[r2SCAN] TaB (Cmcm), biaxially strained by +1% in the (001) plane, cell otherwise fixed: average nearest-neighbor distance = 2.150 angstrom, min. Ta–1NN distance = 2.410 angstrom, longest Ta bond length in the first coordination shell = 2.595 angstrom
[PBEsol] Mn5B2 (C2/c), uniaxially strained by +3% along [010], zero transverse strain: average nearest-neighbor distance = 2.049 angstrom, min. Mn–1NN distance = 2.027 angstrom, longest Mn bond length in the first coordination shell = 2.139 angstrom
[r2SCAN] A15 V3Pd, [110]–[001] shear strain: +1.2%: average nearest-neighbor distance = 2.459 angstrom, min. V–1NN distance = 2.390 angstrom, longest V bond length in the first coordination shell = 2.949 angstrom
[PBEsol] Fe2Mn3Pt2Ni (Pmm2), biaxially strained by +3% in the (001) plane, cell otherwise fixed: average nearest-neighbor distance = 2.510 angstrom, min. Pt–1NN distance = 2.635 angstrom, longest Pt bond length in the first coordination shell = 3.014 angstrom